DFT results

Within PBE, In2O2Te [I4/mmm] is found to have a ΔHf of -0.87 eV per atom.